First-principles data

[DFT-r2SCAN] amorphous indium zinc oxide with an atomic In:Zn ratio of 1:1, Zn atom (bonded to 4 O; 3.08 Å from the defect) at interstitial H (charge -1; as H on metal; nearest metals In at 1.8 Å, Zn at 2.3 Å, Zn at 2.7 Å, Zn at 2.9 Å and Zn at 3.0 Å) (remark: such values missed their lab check; a learned potential made the glass; usually not the lowest form at this charge; includes a lasting rearrangement of the glass): ⁶⁷Zn quadrupole coupling constant (C_Q) = -25.0 MHz, quadrupolar asymmetry parameter ηQ = 0.85